Computed values

At the r²SCAN+rVV10 on rescaled PBEsol geometries level, the (3 3 5) titanium(III) nitride surface in Fm$\bar{3}$m (unreconstructed vicinal of Ti-terminated (111), edge termination lowest in energy in PBEsol at midpoint chemical potentials, minimum coordination 3 (on N), Δn_N = +1.3 per period relative to crystal and terraces) (remark: not checked against measurements; run without spin, though a magnetic state lies lower) shows an electron work function of 4.4 eV. As measured, TiN (Fm-3m) has a work function of 4.7 eV.

At the r²SCAN level, cleavage through a sheet of Pd on Mo sites in the (100) plane of Mo in Im-3m (2.52 Pd per nm² or 1 per 4 primitive cells of the plane, neutral cell, cut between atomic planes 1.58 Å apart, with Pd on the relaxed surface after cleaving) (remark: r2SCAN probably overstates the clean faces' magnetism) shows an electron work function (of the face with Pd) of 3.8 eV.

At the r²SCAN level, cleavage through a sheet of O on Si sites in the (001) plane of moly disilicide in I4/mmm (C11b structure, 2.44 O per nm² or 1 per 4 primitive cells of the plane, charge-neutral cell, cleaved between atomic planes 1.33 Å apart, Si-terminated on both sides, O at the relaxed surface after cleavage) shows an electron work function (of the face with O) of 4.5 eV.

According to r²SCAN, the (1 1 0) gold surface in Fm$\bar{3}$m (slab with a stepped cut, 16.0 Å thick, in-plane periodicity 2.92 Å by 8.25 Å) has an electron work function of 5.0 eV. In the lab, it shows a work function of 5.2 eV (fcc, single crystal, (110) face).

At the GGA-PBEsol level, the (833) surface of W in Im-3m (unreconstructed, vicinal to (211)) (remark: not checked against measurements) shows an electron work function of 4.2 eV. Experimentally, W (Im-3m) has a work function of 4.5 eV (bulk metal).